Simulation summary

According to scalar-relativistic CCSD(T), the H + Mn system (two neutral atoms in free space) (lowest electronic state found, relative to the separate atoms) (remark: not checked against measurements) has an interaction energy (0.6 Å apart) of 35.87 eV, an interaction energy (0.7 Å apart) of 20.92 eV, an interaction energy (0.8 Å apart) of 12.37 eV, an interaction energy (0.9 Å apart) of 7.141 eV and an interaction energy (1 Å apart) of 3.853 eV.

At the scalar-relativistic r²SCAN level, the Na + Y system (two neutral atoms in free space) (lowest electronic state found, relative to the separate atoms) (remark: not checked against measurements) shows an interaction energy (1.1 Å apart) of 57.70 eV, an interaction energy (1.2 Å apart) of 40.46 eV, an interaction energy (1.3 Å apart) of 28.43 eV, an interaction energy (1.4 Å apart) of 19.97 eV, an interaction energy (1.5 Å apart) of 14.02 eV and an interaction energy (1.6 Å apart) of 9.760 eV.

At the scalar-relativistic Hartree-Fock level, the Ti + V system (two neutral atoms in free space) (lowest electronic state found, relative to the separate atoms) (remark: not checked against measurements) shows an interaction energy (1.1 Å apart) of 43.37 eV, an interaction energy (1.2 Å apart) of 28.15 eV, an interaction energy (1.3 Å apart) of 18.77 eV, an interaction energy (1.4 Å apart) of 13.17 eV, an interaction energy (1.5 Å apart) of 9.692 eV and an interaction energy (1.6 Å apart) of 7.308 eV.

According to scalar-relativistic MP2, the Sb + Cs system (two neutral atoms in free space) (lowest electronic state found, relative to the separate atoms) (remark: not checked against measurements) has an interaction energy (1 Å apart) of 331.9 eV, an interaction energy (1.1 Å apart) of 220.5 eV, an interaction energy (1.2 Å apart) of 150.5 eV, an interaction energy (1.3 Å apart) of 104.8 eV, an interaction energy (1.4 Å apart) of 73.76 eV and an interaction energy (1.5 Å apart) of 52.04 eV.

According to scalar-relativistic r²SCAN, the Mg + Ti system (two neutral atoms in free space) (lowest electronic state found, relative to the separate atoms) (remark: not checked against measurements) has an interaction energy (0.45 Å apart) of 815.4 eV, an interaction energy (0.5 Å apart) of 596.2 eV, an interaction energy (0.6 Å apart) of 343.6 eV and an interaction energy (0.7 Å apart) of 217.3 eV.

At the scalar-relativistic MP2 level, the Cr + Pb system (two neutral atoms in free space) (lowest electronic state found, relative to the separate atoms) (remark: not checked against measurements) shows an interaction energy (0.45 Å apart) of 3480.8 eV, an interaction energy (0.6 Å apart) of 1388.9 eV, an interaction energy (0.7 Å apart) of 785.1 eV, an interaction energy (0.8 Å apart) of 466.8 eV and an interaction energy (0.9 Å apart) of 291.6 eV.

According to scalar-relativistic PBE0, the He + Pb system (two neutral atoms in free space) (lowest electronic state found, relative to the separate atoms) (remark: not checked against measurements; lacks spin-orbit coupling, which matters here) has an interaction energy (0.6 Å apart) of 169.2 eV, an interaction energy (0.7 Å apart) of 104.3 eV, an interaction energy (0.8 Å apart) of 66.40 eV, an interaction energy (0.9 Å apart) of 42.91 eV, an interaction energy (1 Å apart) of 27.94 eV and an interaction energy (1.1 Å apart) of 18.32 eV.

At the scalar-relativistic r²SCAN level, the Fe + Ni system (two neutral atoms in free space) (lowest electronic state found, relative to the separate atoms) (remark: not checked against measurements) shows an interaction energy (0.25 Å apart) of 7816.2 eV, an interaction energy (0.3 Å apart) of 5047.0 eV, an interaction energy (0.35 Å apart) of 3439.3 eV, an interaction energy (0.4 Å apart) of 2423.2 eV, an interaction energy (0.45 Å apart) of 1661.4 eV and an interaction energy (0.5 Å apart) of 1155.9 eV.